DFT results

Task: estimate the OFR2 result for ZnRhF6 (space group R-3).
Answer: net magnetization 0.12 Bohr magnetons per atom

Task: estimate the r2SCAN result for K2PtSeS (space group C2/c).
Answer: mean nearest-neighbour (NN) distance of selenium for a coordination number of 2 2.481 Å and mean nearest-neighbour (NN) distance of sulfur for a coordination number of 2 2.384 Å

Q: What does PET-OMAD-S (machine-learned potential) give for Ge5SSe3Te (space group R3m) (+0.5% biaxial strain in the (0001) plane)?
A: The V/N is 22.3 A^3/atom.

Q: What does PBEsol give for Ir2Co4AlGa5 (space group I4/mmm)?
A: The V/N is 12.2 A^3/atom.

Task: estimate the r²SCAN+rVV10 result for ScCu4In (space group F-43m) (+2.4% uniaxial strain along [001], other dimensions held).
Answer: density of electronic states g(E) within roughly 0.2 eV on either side of the Fermi level 0.100 states/eV per atom, strain energy Es 5.095 meV per atom and uniaxial normal stress (compression negative) 4.676 GPa

Q: What does MACE-MPA-0 (machine-learned potential) give for BaCdLa2O5 (space group Immm)?
A: The E_form is -2.77 eV/atom.

Q: What does HSE06 give for Pt2Co3 (space group R-3m)?
A: The E_form is -0.26 eV/atom.

Task: estimate the Hartree-Fock result for CsNdS2 (space group P63/mmc) (P = 2 GPa).
Answer: V/N 33.0 A^3/atom